* α-cristobalite SiO2(101) (4.9 single Si–OH per nm²) modified with HCl at 4.9 nm⁻², recoil ejection of HCl from the surface, kick along the outward normal to the group HCl as a whole, which has no covalent bonds to the surface and whose H lies 0.34 Å below the highest atom, 1.63 nm² cell at 0 K, one trajectory after a recoil of 0.6858 eV: r2SCAN molecular dynamics largest force drawing HCl back toward the surface 0.26 eV/Å, outward normal displacement Δz of HCl at the force maximum 0.58 Å, θ of ejected HCl (from the normal, on clearing the surface) 38 deg, lateral KE of the ejected HCl as it comes clear 0.08 eV, internal (rotational + vibrational) kinetic energy of the ejected HCl as it comes clear 0.00 eV, kinetic energy of the substrate when the HCl group clears the surface 0.07 eV